## Al_B–V_N complex in free-standing monolayer h-BN
r2SCAN+rVV10 results
remark: not checked against measurements
pairing energy for neutral defects (positive if bound): 3.06 eV

## amorphous Zn2SiO4, reaction Si-O + H2O → Si-OH + H-O of one molecule with one Si-O bond, at one 1.62 Å bond picked for a low transition state, with the attacked Si bonded to 4 O, and the leaving O to 1 Si and 2 Zn at angles of 95° and 142° to the bond
r2SCAN+rVV10 results
remark: a learned potential made the glass; other bonds change too; includes a lasting rearrangement of the glass
ZPE(pre-reaction complex) − ZPE(free molecule) − ZPE(empty glass): 0.12 eV

## rhombohedral ZnInGaO4 (R3m), Ba_Ga
DD-RSH-CAM results
remark: a lower state may be missing; this method missed its lab check on levels
luminescence band width at 300 K for capture of an electron by the defect with charge 0: 0.63 eV

## α-cristobalite SiO2(101) with 4.9 single silanols per nm², gain peak (mostly the O-H stretch of OH bonded to Si) in the infrared difference spectrum (after less before, reacting groups only, field normal to the surface, 20 cm-1 line width) of the step Hf-O-H* + HfCl4 → Hf-O-HfCl3* + HCl (earlier: HfCl4 binds at O-H and loses Cl as HCl, then H2O replaces the grafted group's Cl with OH, releasing HCl (three times)), 1.6 nm² cell
r2SCAN+rVV10 results
remark: not checked against measurements; the product may have lower forms
IR band strength gained per cell, quoted for a single line with the same peak height: 11 km/mol

## m-HfO2(001)/a-SiO2 heterostructure, O atom (bonded to 3 Hf at 2.04 to 2.14 Å; 1.8 Å into the monoclinic HfO2 from the interface) in a stack
HSE06 results
remark: one small model of the interface
net charge on O from ground-state IAO population analysis: -0.76 e

## a-In–Ga–Zn–O with cation ratio In:Ga:Zn = 2:1:2, O atom (bonded to 2 In, 1 Ga and 1 Zn; 3.56 Å from the defect) at interstitial H (charge -1; as a hydroxyl; nearest metals Zn at 2.5 Å, In at 2.7 Å, Ga at 2.7 Å, Ga at 2.9 Å and Ga at 3.0 Å)
r2SCAN results
remark: such values missed their lab check; a learned potential made the glass; it may ionize in a larger cell; metals trap two of the electrons, and in HSE06 such forms are almost never as stable as charge +1; includes a lasting rearrangement of the glass
¹⁷O quadrupole coupling constant (C_Q): 2.48 MHz
asymmetry parameter η of the electric field gradient tensor: 0.53

## rhombohedral Pb2ZrTiO6 (R3m), F_O, on the 9b site with 1 Ti + 1 Zr neighbours at a mean 2.05 Å
DD-RSH-CAM results
remark: this method missed its lab check
(0/+) CTL above the VBM: 3.08 eV
(0/+) CTL below the CBM: 1.31 eV

## MoO2I2 adsorbate on the Si termination of hexagonal MoSi2(10-11)
detailed balance with unit sticking on RPBE//rev-vdW-DF2 results
remark: the same calculation in rev-vdW-DF2 missed its lab check on binding energies
lg(k_des/s⁻¹) at T = 200 °C: 1.4
lg(k_des/s⁻¹) at T = 300 °C: 4.4
lg(k_des/s⁻¹) at T = 400 °C: 6.4

## HF adsorbate on TaSi2(10-12), Si-terminated
detailed balance with unit sticking on optB88-vdW//rev-vdW-DF2 results
remark: the same calculation in rev-vdW-DF2 missed its lab check on binding energies
lg(k_des/s⁻¹) at T = 200 °C: 11.4
lg(k_des/s⁻¹) at T = 300 °C: 11.8
lg(k_des/s⁻¹) at T = 400 °C: 12.0

## 4H-SiC(0001) surface with one OH bonded to each topmost Si atom, surface O atom (bonded to H and Si, and to Mo of the adsorbate; donating an H bond to O; level with the adsorbate-free surface's top heavy atom; one of 2 alike) beside the adsorbed product of the step O-H* + MoO2Cl2 → O-MoO2Cl* + HCl, coverage 1.02 per nm²
r2SCAN on r2SCAN+rVV10 geometries results
remark: an idealized termination; the product may have lower forms
Bader atomic charge q(O) in the electronic ground state: -1.48 e
Bader atomic charge q(O) in the core-hole final state, hole charge counted: -0.92 e
CLS_max − CLS_min for O 1s over like atoms (initial state): 0.06 eV

## substrate-free HfO2 film with a thickness of 5 cation layers, cut parallel to the (111) plane of the polar Pca21 crystal, polar axis c, with 1 NH3 taken up on each face per 45 Å² cell
one-shot HSE06 on r2SCAN+rVV10 orbitals and geometries results
remark: this method missed its lab check; sensitive to the arrangement of H; the k-mesh can miss a band edge
bulk-based ionization potential (IP) of the positive polar face: 5.84 eV
ionization energy from the bulk VBM at the negative polar surface: 7.81 eV

## (2×2) oxygen-covered Ru(0001) surface (¼ ML in threefold hcp sites), bis(ethylcyclopentadienyl)ruthenium adsorbed, 1.01 nm² cell, gas at 10 Pa
transition-state theory on optB88-vdW//r2SCAN+rVV10 results
remark: not checked against measurements; crowded by its periodic images
log10(θ) at adsorption-desorption equilibrium for the intact molecule, 250 °C, reactions ignored: -0.9

## Al at the Σ3 (111)[1-10] STGB in bcc Mo, substituting for Mo, 1.45 solute atoms per nm²
PBEsol + Landauer transport results
remark: the same calculation in r2SCAN missed its lab check on pure metals' clean boundaries; may not be converged
additional specific resistance due to the solute: 0.043 fΩ m²
RA: 0.815 fΩ m²
mean reflection coefficient for electrons: 50.5 %
ballistic Landauer conductance per unit area: 0.6198 ×10¹⁵ S/m²

## freestanding 1T-HfS2 monolayer with one O adatom
HSE06 results
remark: the same atoms are lower as another defect; such sites, shapes and spins missed their lab check
O Bader charge, charge state +1: -1.22 e
spin magnetic moment per supercell, charge state 0: 0.0 μ_B
distance from O to the nearest S atom, charge state q = 0: 1.63 Å
height of oxygen above the surface atomic plane of the 2D layer (charge state 0): 0.19 Å
O Bader charge, charge state 0: -1.26 e
spin magnetic moment per supercell, charge state -2: 0.0 μ_B

## hexafluorobutadiene adsorbed on amorphous Si3N4 with 4.3 NH2 and 4.3 NH per nm², coverage 0.86 per nm², reacted: split into C4F5 (on N) and F (on Si), 1 C-F bond opened
ωB97M-V//r2SCAN+rVV10 results
remark: not checked against measurements; one small patch, and a learned potential made the glass; the surface is metastable, as it has a lower form; other products may be lower
reaction energy for chemisorption from the gas, with reaction at the surface (negative = exothermic): -2.56 eV

## α-Ga2O3, B_Ga, neutral, B relaxed off the site, 1e20 defects/cm³, averaged over directions
r2SCAN + T-matrix and Boltzmann transport results
remark: this method missed its lab check; the change in the bonds probably reaches beyond the atoms calculated
lattice thermal conductivity κL at 300 K in the mass-only approximation for defect scattering: 15.8 W m⁻¹ K⁻¹
LTC at 300 K with the defect modelled solely by changes in interatomic force constants: 13.7 W m⁻¹ K⁻¹

## the intermediate in the aqueous cleavage of the Si-O bond of SiF3-OSi(OH)3 (a cluster model of SiO2) by water (helped by F⁻), 3 further explicit waters, etchant at 1 mol/L, associative path; at this point: adduct
ωB97M-V/SMD//B3LYP-D4 results
Si(central)–O(leaving) Wiberg index: 0.67
IAO partial charge of the central Si: 2.00 e
IAO-derived partial atomic charge on the O being displaced: -1.03 e

## monoclinic ZrO2 (P21/c), V_O, charge +1, spin 1/2, on the O site with 3 Zr at a mean 2.09 Å, about C1 symmetry, nucleus: Zr with 6 O at 2.04 to 2.26 Å, with the most spin
PBEsol on HSE06 geometries results
remark: hardly checked against measurements for such a metal; the orbital term is left out, and may be large; the isotropic part lacks core polarization
Zr-91 spin-dipolar hyperfine constant A_dip (A∥ = A_iso + 2A_dip): -13.3 MHz

## amorphous In-Ga oxide (In:Ga = 1:5), O atom (bonded to 1 In and 2 Ga; 2.72 Å from the defect) at interstitial H (charge -1; as H on metal; nearest metals Ga at 1.7 Å, Ga at 1.8 Å, Ga at 2.3 Å, Ga at 2.8 Å and In at 3.3 Å)
r2SCAN results
remark: such values missed their lab check; a learned potential made the glass; usually not the lowest form at this charge
¹⁷O quadrupole coupling constant (C_Q): 6.42 MHz
asymmetry parameter η of the electric field gradient tensor: 0.15

## Si-N bond-breaking step in wet etching of SiCN (modeled by the Si(NH2)3-NHSi(CH3)3 cluster) by liquid water, 3 further explicit waters, in pure water, associative path
ωB97M-V/SMD//B3LYP-D4 results
remark: this method missed its lab check
electronic energy change from the isolated reactants to intermediate 3 (adduct): -50.9 kJ/mol
E_elec rel. to isolated reactants (TS4, Si-N breaking): -35.3 kJ/mol
electronic energy of the post-reactive complex measured from the reactants at infinite separation: -105.0 kJ/mol

## bcc W, Au_W
PBEsol results
remark: this method missed its lab check
relaxation volume: 1.4 Å^3
slope of the defect formation energy versus biaxial strain in the (110) plane (tensile positive): -32 meV/%
strain derivative of the defect formation energy under uniaxial tension along [100]: -12 meV/%

## vacant O site near the amorphous HfO2/monolayer WSe2 interface, 6.3 Å into the amorphous HfO2 from interface 2, at a site bonded to 3 Hf
HSE06+D3(BJ) results
remark: one site in one model; one charge is only metastable; the glass itself may hold the carrier; the defect moves or rebonds away from this site; not converged with the cell's size; a lower structure may be missing; this method missed its lab check; includes rebonding
mass-weighted displacement ΔQ between charge states +2 and 0: 23.4 amu^½ Å

## polar o-HfO2 co-doped on the cation sublattice with Ga (12.5%) and Nb (12.5%), stress-free, one quasi-random Hf24Ga4Nb4O64 cell
r2SCAN+rVV10 results
remark: not checked against measurements
mean optical dielectric constant: 4.90

## the gas-phase reaction TaF5 + SiH4 → TaHF4 + SiH3F
transition-state theory on PBE0-D3(BJ) results
remark: not checked against measurements
common logarithm of the pseudo-unimolecular rate constant in s⁻¹ at 200 °C with the co-reactant at 100 Pa: -4.9
common logarithm of the pseudo-unimolecular rate constant in s⁻¹ at 300 °C with the co-reactant at 100 Pa: -3.5
common logarithm of the pseudo-unimolecular rate constant in s⁻¹ at 400 °C with the co-reactant at 100 Pa: -2.5

## a-HfO2/a-In3GaZn2O8 stack, O atom (bonded to 1 Ga at 1.90 Å, 1 Hf at 2.11 Å and 2 In at 2.22 to 2.29 Å; 2.4 Å from the defect's centre; 1.2 Å into the amorphous In3GaZn2O8 from the interface) at an O vacancy (charge 0; 1.6 Å into the amorphous In3GaZn2O8 from the interface) in a stack
PBEsol ΔSCF on HSE06 geometries results
remark: atoms' shifts narrowly missed their lab check; one small model of the interface
change in the same atom's O 1s binding energy on introducing the defect: 0.30 eV
O 1s chemical shift due to initial-state effects, relative to the same atom in the defect-free system: 0.58 eV
O 1s ΔBE, final-state part (with defect minus without, same atom): -0.28 eV

## wurtzite Al0.75Sc0.25N with charge-compensating vacancies on 4.17% of cation sites and 4.17% of N sites, stress-free, one quasi-random Al34Sc12N46 cell
LDA results
remark: the same calculation in r2SCAN+rVV10 missed its lab check
εxx^∞ (x ⊥ c): 5.19
out-of-plane optical dielectric constant (parallel to c): 5.40

## Mo3NiB3 (Cmcm), r2SCAN structure, axes a < b < c
HSE06 results
average carrier speed at the Fermi level: 5.43 ×10⁵ m/s

## a free-standing (011) film of 8 cation layers cut from polar orthorhombic (Pca21) Hf0.5Zr0.5O2, polar axis c, Hf and Zr in alternate planes, with 3 HF taken up on each face per 37 Å² cell
r2SCAN+rVV10 results
remark: not checked against measurements; includes the effect of the field from its faces' net charge; rough, as the bare film leaves this phase
adsorption energy per HF relative to the bare film (negative if favorable): -1.839 eV

## InP (F-43m), under a constant hydrostatic tension of 2 GPa, in shear on (111) along [11-2], other stresses relaxed, stress and strain counted from the hydrostatic state
r2SCAN results
ρv² of the slowest elastic wave under 35% shear strain: 3.9 GPa

## the gas-phase dissociative ionization e⁻ + ZnMe2(SMe2) → ZnMe2⁺ + Me2S + 2 e⁻
PBE0-D3(BJ)//ωB97X-D3(BJ) results
remark: not checked against measurements
thermochemical threshold at 0 K: 9.05 eV

## diamond cubic Si (Fd-3m), C on Si's site next to interstitial C, charge 0, D2d symmetry, local vibrational mode: the 3rd highest of 3
PBEsol at r2SCAN's lattice results
remark: the ground state's spin is unsure
vibrational wavenumber in the harmonic approximation using a cell with 64 sites and a single k point: 535 1/cm

## binding of the C3H3N2⁻ anion to [Pt(H2O)4]²⁺ yielding [Pt(C3H4N2)(OH)(H2O)2]⁺ + H2O in water, ligand, in any protonation state: imidazole
ωB97M-V/C-PCM//B3LYP-D4 with no outer waters results
remark: the same calculation in ωB97M-V/SMD missed its lab check
log stability constant (log₁₀ K) at 25 °C: 42.4